m-HfO2, Hf(i), charge +3, spin 1/2, about C1 symmetry, nucleus: Hf with 7 O at 2.06 to 2.19 Å, 3.28 Å from the atom with the most spin
functional: HSE06
net spin within the atom's Voronoi cell: 0.005 electrons
d-projected spin magnetization within the atom's PAW sphere: 0.004 electrons

α-quartz O2Si, C(O)-P(Si) associate, charge 0, spin 1/2, about C1 symmetry, nucleus: Si with 3 O at 1.62 to 1.63 Å and 1 C at 1.77 Å, 1.77 Å from the atom with the most spin
functional: DD-PBE0 on HSE06 geometries
net spin within the atom's Voronoi cell: 0.021 electrons

Si, Au(i), charge 0, spin 1/2, about Td symmetry, nucleus: Si with 4 Si at 2.35 to 2.44 Å and 1 Au at 2.77 Å, 2.77 Å from the atom with the most spin, mean of 6 alike
functional: DD-PBE0 on HSE06 geometries
remark: this charge is never the stable one; probably depends on the cell's size
net spin within the atom's Voronoi cell: 0.013 electrons

3C-SiC in F-43m, interstitial C, 3C polytype, charge 0, spin 1, about D2d symmetry, nucleus: Si with 4 C at 1.85 to 1.89 Å, 4.37 Å from the atom with the most spin, mean of 8 alike
functional: r2SCAN on HSE06 geometries
net spin within the atom's Voronoi cell: 0.011 electrons